Relaxed structures from a DFT study of an ordered monolayer of the carboxylic acid C8H8O2 (R-COOH → RCOO* + H*, R = benzyl, H* on a surface anion) on bare monoclinic WO3(001)

They can include metastable forms, forms that only their symmetry keeps from distorting, and reference structures, such as a clean host or a free molecule. Many lattices were held, and may come from another functional. Learned potentials proposed many of the starting structures, and made any amorphous part.

A slab (16 C, 16 H, 52 O and 16 W atoms), relaxed in rev-vdW-DF2 with the first 32 atoms held:
100
Lattice="5.1873 5.2081 0 -5.2289 5.2081 0 0 0 42" pbc="T T F"
O -1.098 1.441 1.007
O -0.805 6.32 1
O -2.29 4.812 2.746
O 2.88 4.854 2.699
W -1.08 6.256 2.661
W 4.048 6.331 2.661
O -4.856 5.127 2.781
O -2.564 7.489 2.782
O 0.109 2.528 3.24
O 0.368 5.108 3.168
O 2.628 7.508 3.171
O 0.051 7.768 3.194
W 1.564 3.659 3.407
W -3.744 3.763 3.408
O 4.067 5.947 4.964
O -1.424 6.228 4.975
O 1.916 3.687 5.095
O -3.694 4.072 5.104
W -1.072 1.102 6.664
O 0.459 2.131 6.727
O -2.209 2.538 6.728
O 0.05 4.708 6.725
W -1.014 6.202 6.665
O 0.395 7.387 6.666
O 2.626 5.152 7.223
O -2.19 7.699 7.233
O -0.018 9.959 7.222
W 1.601 3.622 7.293
W -3.709 3.694 7.293
O -2.533 5.107 7.284
O -0.984 1.367 8.868
O -0.675 6.237 8.857
O 1.197 3.582 9.011
O 1.509 8.455 9
O -2.032 4.605 10.643
O 3.125 4.647 10.552
O -4.631 5.127 10.641
W -1.03 6.188 10.594
W 4.222 6.15 10.59
O -2.561 7.251 10.628
O 0.553 5.151 11.123
O 2.672 7.227 11.12
O 0.02 7.746 11.118
O 0.082 2.488 11.202
W 1.58 3.59 11.163
W 1.599 8.755 11.164
O 4.221 5.779 12.767
O -1.322 6.112 12.78
O 2.019 3.552 12.875
O -3.535 3.904 12.894
O -1.987 2.45 14.54
O 0.139 4.512 14.514
W -0.89 6.077 14.495
W 4.272 6.115 14.502
O 0.602 7.178 14.481
O 0.657 1.914 14.577
O 2.719 5.073 15.01
O -1.974 7.623 15.039
O 0.084 9.753 15.018
W -3.528 3.525 15.07
W 1.718 3.477 15.065
O -2.43 5.039 15.111
O -0.902 1.204 16.738
O -0.466 6.002 16.697
O 1.357 3.451 16.787
O 1.681 8.319 16.781
H 0.212 3.988 17.644
C -1.069 5.434 17.641
H -2.758 6.707 17.561
H 2.224 7.156 17.599
C 3.66 5.85 17.671
H -0.36 9.315 17.68
O 2.531 6.328 18.137
O -0.617 4.319 18.166
C -2.332 5.962 18.247
C 4.135 4.592 18.339
H -3.038 5.114 18.308
H 3.258 3.928 18.433
H 1.266 2.547 19.365
H 1.06 8.56 19.365
C -2.177 6.571 19.633
C 4.738 4.81 19.72
C 2.082 2.287 20.045
C 0.632 9.265 20.084
H -0.382 5.509 20.226
H 3.293 6.271 20.401
C -1.148 6.231 20.519
C 4.179 5.687 20.66
C 2.141 2.864 21.312
C -3.987 4.19 21.351
H -3.101 3.604 21.61
H 1.374 3.583 21.614
C -1.092 6.81 21.79
C -0.443 0.606 21.929
C -2.057 7.732 22.191
C -4.544 5.07 22.279
H -0.273 6.547 22.464
H -0.886 1.299 22.649
H -2 8.195 23.178
H -4.093 5.186 23.267

A slab (16 C, 16 H, 52 O and 16 W atoms), relaxed in rev-vdW-DF2 with the first 32 atoms held:
100
Lattice="5.1873 5.2081 0 -5.2289 5.2081 0 0 0 42" pbc="T T F"
O -1.098 1.441 1.007
O -0.805 6.32 1
O -2.29 4.812 2.746
O 2.88 4.854 2.699
W -1.08 6.256 2.661
W 4.048 6.331 2.661
O -4.856 5.127 2.781
O -2.564 7.489 2.782
O 0.109 2.528 3.24
O 0.368 5.108 3.168
O 2.628 7.508 3.171
O 0.051 7.768 3.194
W 1.564 3.659 3.407
W -3.744 3.763 3.408
O 4.067 5.947 4.964
O -1.424 6.228 4.975
O 1.916 3.687 5.095
O -3.694 4.072 5.104
W -1.072 1.102 6.664
O 0.459 2.131 6.727
O -2.209 2.538 6.728
O 0.05 4.708 6.725
W -1.014 6.202 6.665
O 0.395 7.387 6.666
O 2.626 5.152 7.223
O -2.19 7.699 7.233
O -0.018 9.959 7.222
W 1.601 3.622 7.293
W -3.709 3.694 7.293
O -2.533 5.107 7.284
O -0.984 1.367 8.868
O -0.675 6.237 8.857
O 1.193 3.58 9.01
O 1.517 8.44 8.999
O 3.115 4.652 10.547
O -2.031 4.597 10.624
O -4.629 5.11 10.596
W 4.236 6.135 10.581
W -1.028 6.182 10.596
O -2.554 7.252 10.614
O 0.546 5.136 11.138
O 0.034 7.736 11.126
O 0.09 2.464 11.21
W 1.583 3.58 11.171
O 2.688 7.23 11.159
W 1.61 8.746 11.157
O 4.27 5.7 12.746
O -1.35 6.106 12.769
O 2.038 3.519 12.873
O -3.554 3.976 12.88
O -2.012 2.435 14.424
O 0.566 7.271 14.369
O 0.182 4.552 14.483
W -0.866 6.089 14.475
W 4.21 6.123 14.451
O 0.606 1.924 14.635
W -3.564 3.581 15.023
O 2.746 5.056 15.013
W 1.702 3.445 15.114
O -2.381 5.02 15.113
O -1.985 7.584 15.091
O 0.093 9.836 15.166
O -0.201 6.051 16.609
O 1.779 8.218 16.683
O 1.343 3.462 16.807
O -1.323 1.502 16.906
H 2.976 7.227 16.86
H -2.567 6.465 17.478
H 0.323 10.002 17.625
C -0.573 5.871 17.791
C 3.862 5.972 18.05
H -2.359 4.828 18.129
C -2.01 5.878 18.223
C 0.029 0.265 18.429
H 0.687 1.152 18.369
H 1.257 5.709 18.467
O 2.836 5.807 18.701
O 0.285 5.657 18.752
H 2.301 3.117 18.951
H 0.914 8.205 18.985
C -2.232 6.394 19.627
C -2.719 7.692 19.818
C 0.083 10.026 19.779
C 0.611 8.736 19.891
H -1.587 4.575 20.603
C -1.962 5.593 20.743
C -0.254 0.295 20.939
H -0.658 1.31 20.867
C 2.283 2.972 21.107
C 0.764 8.134 21.141
H 1.91 3.991 21.238
H 1.164 7.119 21.207
C -2.179 6.082 22.029
C -2.676 7.375 22.214
C -0.141 10.115 22.188
C 0.389 8.826 22.292
H -1.974 5.445 22.893
H 4.798 5.453 23.089
H 2.379 2.548 23.223
H 0.502 8.358 23.273

A slab (16 C, 16 H, 52 O and 16 W atoms), relaxed in rev-vdW-DF2 with the first 32 atoms held:
100
Lattice="5.1873 5.2081 0 -5.2289 5.2081 0 0 0 42" pbc="T T F"
O -1.098 1.441 1.007
O -0.805 6.32 1
O -2.29 4.812 2.746
O 2.88 4.854 2.699
W -1.08 6.256 2.661
W 4.048 6.331 2.661
O -4.856 5.127 2.781
O -2.564 7.489 2.782
O 0.109 2.528 3.24
O 0.368 5.108 3.168
O 2.628 7.508 3.171
O 0.051 7.768 3.194
W 1.564 3.659 3.407
W -3.744 3.763 3.408
O 4.067 5.947 4.964
O -1.424 6.228 4.975
O 1.916 3.687 5.095
O -3.694 4.072 5.104
W -1.072 1.102 6.664
O 0.459 2.131 6.727
O -2.209 2.538 6.728
O 0.05 4.708 6.725
W -1.014 6.202 6.665
O 0.395 7.387 6.666
O 2.626 5.152 7.223
O -2.19 7.699 7.233
O -0.018 9.959 7.222
W 1.601 3.622 7.293
W -3.709 3.694 7.293
O -2.533 5.107 7.284
O -0.984 1.367 8.868
O -0.675 6.237 8.857
O 1.195 3.579 9.011
O 1.49 8.479 9.005
O -2.042 4.611 10.644
O 3.12 4.64 10.553
W -1.026 6.185 10.596
W 4.18 6.168 10.593
O -2.568 7.249 10.633
O -4.65 5.139 10.72
O 0.549 5.15 11.12
O 2.642 7.225 11.052
O 0.01 7.751 11.13
O 0.064 2.494 11.202
W 1.574 3.578 11.164
W 1.579 8.778 11.173
O 4.097 5.853 12.781
O -1.331 6.125 12.784
O 1.997 3.547 12.881
O -3.457 3.829 12.913
O 0.101 4.502 14.509
W 4.262 6.027 14.527
W -0.912 6.088 14.501
O 0.602 7.156 14.512
O 0.617 1.887 14.572
O -1.981 2.409 14.81
O 0.061 9.694 14.854
O 2.687 5.041 15.048
O -2.015 7.614 15.047
W -3.5 3.49 15.119
W 1.654 3.452 15.072
O -2.455 5.039 15.124
O -0.469 6.027 16.678
O -0.738 0.922 16.827
O 1.261 3.419 16.786
O 1.462 8.505 16.853
H 0.14 9.183 17.531
H 0.094 3.982 17.644
C 3.996 5.389 17.725
C -1.03 5.553 17.692
H -2.319 7.221 17.894
H 2.246 6.545 18.015
O -0.692 9.441 18.061
O -0.657 4.409 18.208
H -3.058 5.648 18.257
C -2.149 6.261 18.405
C 2.782 5.746 18.546
H 2.151 4.845 18.596
H -2.225 3.078 19.497
H 0.229 6.845 19.642
C -1.891 6.461 19.884
C 3.162 6.186 19.95
C -1.985 2.341 20.266
C -0.604 6.766 20.348
H -3.958 6.154 20.458
H 3.435 4.174 20.705
C -2.945 6.389 20.802
C 3.469 5.241 20.939
C -1.633 2.762 21.551
C -0.366 6.976 21.706
H -1.601 3.83 21.78
H 0.648 7.202 22.046
C 3.814 5.661 22.225
C -2.712 6.614 22.162
C -1.328 1.816 22.533
C -1.423 6.901 22.617
H -3.547 6.558 22.864
H 4.043 4.914 22.989
H -1.059 2.143 23.541
H -1.241 7.063 23.682

A slab (16 C, 16 H, 52 O and 16 W atoms), relaxed in rev-vdW-DF2 with the first 32 atoms held:
100
Lattice="5.1873 5.2081 0 -5.2289 5.2081 0 0 0 42" pbc="T T F"
O -1.098 1.441 1.007
O -0.805 6.32 1
O -2.29 4.812 2.746
O 2.88 4.854 2.699
W -1.08 6.256 2.661
W 4.048 6.331 2.661
O -4.856 5.127 2.781
O -2.564 7.489 2.782
O 0.109 2.528 3.24
O 0.368 5.108 3.168
O 2.628 7.508 3.171
O 0.051 7.768 3.194
W 1.564 3.659 3.407
W -3.744 3.763 3.408
O 4.067 5.947 4.964
O -1.424 6.228 4.975
O 1.916 3.687 5.095
O -3.694 4.072 5.104
W -1.072 1.102 6.664
O 0.459 2.131 6.727
O -2.209 2.538 6.728
O 0.05 4.708 6.725
W -1.014 6.202 6.665
O 0.395 7.387 6.666
O 2.626 5.152 7.223
O -2.19 7.699 7.233
O -0.018 9.959 7.222
W 1.601 3.622 7.293
W -3.709 3.694 7.293
O -2.533 5.107 7.284
O -0.984 1.367 8.868
O -0.675 6.237 8.857
O 1.193 3.584 9.011
O 1.517 8.446 8.997
O 3.118 4.654 10.54
O -2.033 4.608 10.642
O -4.627 5.116 10.615
W 4.235 6.141 10.587
W -1.034 6.194 10.592
O -2.56 7.261 10.622
O 0.544 5.15 11.128
O 0.027 7.741 11.121
O 0.093 2.478 11.213
W 1.579 3.599 11.162
O 2.689 7.228 11.15
W 1.61 8.749 11.171
O 4.266 5.719 12.758
O -1.347 6.123 12.774
O 2.03 3.58 12.872
O -3.551 3.932 12.893
W -0.861 0.898 14.482
O 0.682 1.928 14.531
O -1.961 2.426 14.501
O 0.149 4.545 14.504
W -0.913 6.106 14.487
O 0.591 7.202 14.459
O 2.754 5.086 15.037
O -1.985 7.64 15.033
W -3.48 3.478 15.094
W 1.712 3.527 15.058
O -2.403 5.022 15.127
O 0.094 9.761 15.133
O -0.856 1.376 16.705
O -0.472 6.096 16.673
O 1.322 3.476 16.773
O 1.727 8.263 16.774
H -0.587 9.49 16.77
H 0.191 4.053 17.605
C -1.044 5.55 17.646
H -3.096 5.868 17.587
O 4.429 4.563 17.713
C 4.308 5.88 17.736
O -0.607 4.429 18.155
H -2.187 7.24 18.221
C -2.277 6.144 18.282
H -1.35 2.331 18.937
H 1.607 5.77 18.864
C -0.979 1.307 19.094
H -3.33 3.744 19.083
H 0.061 1.398 19.463
C -2.55 5.668 19.688
C 2.023 5.498 19.839
C -3.06 4.383 19.93
C 3.368 5.782 20.112
H 0.17 4.673 20.583
H -1.856 7.507 20.593
C 1.218 4.889 20.804
C -2.237 6.497 20.773
C -3.212 3.92 21.237
C 3.896 5.448 21.363
H 1.59 8.119 21.413
H -0.243 0.458 21.582
C 1.751 4.566 22.056
C -2.403 6.037 22.082
C -2.876 4.744 22.316
C 3.09 4.845 22.333
H 1.117 4.094 22.81
H -2.153 6.693 22.919
H -2.993 4.38 23.34
H 3.514 4.595 23.308

A slab (8 C, 8 H, 50 O and 16 W atoms), relaxed in rev-vdW-DF2 with the first 32 atoms held:
82
Lattice="5.1873 5.2081 0 -5.2289 5.2081 0 0 0 42" pbc="T T F"
O -1.098 1.441 1.007
O -0.805 6.32 1
O -2.29 4.812 2.746
O 2.88 4.854 2.699
W -1.08 6.256 2.661
W 4.048 6.331 2.661
O -4.856 5.127 2.781
O -2.564 7.489 2.782
O 0.109 2.528 3.24
O 0.368 5.108 3.168
O 2.628 7.508 3.171
O 0.051 7.768 3.194
W 1.564 3.659 3.407
W -3.744 3.763 3.408
O 4.067 5.947 4.964
O -1.424 6.228 4.975
O 1.916 3.687 5.095
O -3.694 4.072 5.104
W -1.072 1.102 6.664
O 0.459 2.131 6.727
O -2.209 2.538 6.728
O 0.05 4.708 6.725
W -1.014 6.202 6.665
O 0.395 7.387 6.666
O 2.626 5.152 7.223
O -2.19 7.699 7.233
O -0.018 9.959 7.222
W 1.601 3.622 7.293
W -3.709 3.694 7.293
O -2.533 5.107 7.284
O -0.984 1.367 8.868
O -0.675 6.237 8.857
O 1.204 3.579 9.013
O 1.514 8.447 8.999
O -2.031 4.603 10.642
O 3.121 4.649 10.558
O -4.625 5.11 10.624
W 4.236 6.14 10.578
W -1.024 6.181 10.596
O -2.551 7.256 10.651
O 0.547 5.144 11.128
O 2.691 7.222 11.139
O 0.032 7.733 11.135
O 0.092 2.471 11.211
W 1.585 3.587 11.186
W 1.611 8.743 11.178
O 4.269 5.712 12.734
O -1.348 6.095 12.802
O 1.999 3.574 12.902
O -3.522 3.904 12.906
W 4.299 6.058 14.449
O 0.553 7.237 14.446
W -0.956 6.12 14.524
O -1.978 2.379 14.613
O 0.161 4.585 14.594
O 0.598 1.946 14.717
O -2.412 4.984 15.144
O 2.788 5.088 15.116
O -2.032 7.611 15.062
W 1.667 8.679 15.124
O 0.106 9.802 15.109
W 1.673 3.541 15.167
O -0.484 6.172 16.684
O 1.661 8.223 16.807
O 1.363 3.543 16.867
H -2.75 6.66 17.569
H -0.97 3.873 17.845
C -0.268 5.844 17.866
H 1.032 7.225 18.008
H 0.09 1.681 18.088
C -3.198 5.988 18.301
C 0.669 0.901 18.589
C -0.982 4.719 18.554
O 0.612 6.507 18.59
C -2.43 5.003 18.928
H -0.405 4.422 19.441
C -5.169 5.253 19.506
H 4.178 5.339 19.715
C -3.038 4.168 19.875
C 0.789 9.495 20.159
H -2.444 3.4 20.38
H 0.327 8.824 20.886

A slab (8 C, 8 H, 50 O and 16 W atoms), relaxed in rev-vdW-DF2 with the first 32 atoms held:
82
Lattice="5.1873 5.2081 0 -5.2289 5.2081 0 0 0 42" pbc="T T F"
O -1.098 1.441 1.007
O -0.805 6.32 1
O -2.29 4.812 2.746
O 2.88 4.854 2.699
W -1.08 6.256 2.661
W 4.048 6.331 2.661
O -4.856 5.127 2.781
O -2.564 7.489 2.782
O 0.109 2.528 3.24
O 0.368 5.108 3.168
O 2.628 7.508 3.171
O 0.051 7.768 3.194
W 1.564 3.659 3.407
W -3.744 3.763 3.408
O 4.067 5.947 4.964
O -1.424 6.228 4.975
O 1.916 3.687 5.095
O -3.694 4.072 5.104
W -1.072 1.102 6.664
O 0.459 2.131 6.727
O -2.209 2.538 6.728
O 0.05 4.708 6.725
W -1.014 6.202 6.665
O 0.395 7.387 6.666
O 2.626 5.152 7.223
O -2.19 7.699 7.233
O -0.018 9.959 7.222
W 1.601 3.622 7.293
W -3.709 3.694 7.293
O -2.533 5.107 7.284
O -0.984 1.367 8.868
O -0.675 6.237 8.857
O 1.195 3.588 9.012
O 1.505 8.463 9.002
O -2.047 4.617 10.648
O 3.11 4.658 10.559
W -1.042 6.196 10.582
W 4.215 6.157 10.594
O -2.565 7.27 10.624
O -4.643 5.125 10.667
O 0.53 5.155 11.135
O 2.674 7.234 11.124
O 0.017 7.742 11.128
O 0.081 2.484 11.219
W 1.572 3.603 11.18
W 1.591 8.759 11.188
O 4.196 5.755 12.794
O -1.39 6.144 12.752
O 2.003 3.584 12.893
O -3.527 3.884 12.92
O 0.629 1.968 14.521
W -0.984 6.124 14.453
W 4.289 6.064 14.531
O -2.009 2.408 14.606
O 0.114 4.603 14.615
O 0.53 7.191 14.636
W 1.648 3.496 15.129
O 2.734 5.039 15.083
O -2.016 7.594 15.116
O 0.132 9.788 15.061
W -3.482 3.488 15.174
O -2.376 5.035 15.207
O -0.762 1.271 16.697
O 1.248 3.424 16.823
O 1.727 8.33 16.862
H -0.445 9.387 17.54
H 2.093 5.978 17.758
C -1.13 1.492 17.866
H 0.265 2.767 18.054
H -0.201 7.022 18.163
C -1.087 8.977 18.321
C 2.898 6.001 18.513
O -0.471 2.353 18.615
C -0.959 7.629 18.666
C 3.185 4.571 18.949
H 2.549 6.602 19.364
C -1.786 7.066 19.638
C 2.379 4.009 19.948
H -1.696 6.008 19.894
C 2.501 2.662 20.287
H 1.631 4.63 20.452
H 1.853 2.235 21.055
